[DFT-HSE06] cubic diamond (carbon), V_C–Ge_C complex, charge 0, spin 1, about D3d symmetry, nucleus: Ge with 6 C at 2.02 to 2.03 Å, part of the defect, 2.02 Å from the atom with the most spin (remark: the isotropic part lacks core polarization): principal ⁷³Ge hyperfine value (smallest in size) = 56.1 MHz, principal ⁷³Ge hyperfine value (middle in size) = 58.9 MHz, principal ⁷³Ge hyperfine value (largest in size) = 58.9 MHz
[DFT-HSE06] rutile germanium(IV) oxide, Rh_Ge center, charge 0, spin 1/2, about D2h symmetry, nucleus: Ge with 6 O at 1.86 to 1.92 Å, 2.9 Å from the atom with the most spin, mean of 2 alike (remark: the isotropic part lacks core polarization): principal ⁷³Ge hyperfine value (smallest in size) = 1.82 MHz, principal ⁷³Ge hyperfine value (middle in size) = 2.02 MHz, principal ⁷³Ge hyperfine value (largest in size) = 2.07 MHz
[DFT-HSE06] m-zirconium(IV) oxide, La_Zr–Ge_Zr complex, charge 0, spin 1/2, about C1 symmetry, nucleus: Ge with 6 O at 1.87 to 2.03 Å, part of the defect, 2.92 Å from the atom with the most spin (remark: a lower, rearranged state exists; the isotropic part lacks core polarization): principal ⁷³Ge hyperfine value (smallest in size) = 4.84 MHz, principal ⁷³Ge hyperfine value (middle in size) = 4.99 MHz, principal ⁷³Ge hyperfine value (largest in size) = 5.44 MHz